DFT results

- P-P bond scission in adsorbed P2 to give 2 P* on Ru(10-15): harmonic transition-state theory on optB88-vdW//rev-vdW-DF2 (remark: the same calculation in rev-vdW-DF2 missed its lab check on barriers; the saddle has no imaginary mode on a rigid slab) 200 °C forward rate constant, log10(k/s⁻¹) 12.7, 300 °C forward rate constant, log10(k/s⁻¹) 12.7, 400 °C forward rate constant, log10(k/s⁻¹) 12.6, common logarithm of the rate constant of the back reaction in s⁻¹ per site, at 300 °C and unit coverages -2.6
- CH2CH(CH2)O(ads) → CH2CHCH2(ads) + O(ads) on the Mo(110) surface: harmonic transition-state theory on optB88-vdW//rev-vdW-DF2 (remark: the same calculation in rev-vdW-DF2 missed its lab check on barriers) 200 °C forward rate constant, log10(k/s⁻¹) 12.5, 300 °C forward rate constant, log10(k/s⁻¹) 12.6, 400 °C forward rate constant, log10(k/s⁻¹) 12.7, common logarithm of the rate constant of the back reaction in s⁻¹ per site, at 300 °C and unit coverages -4.6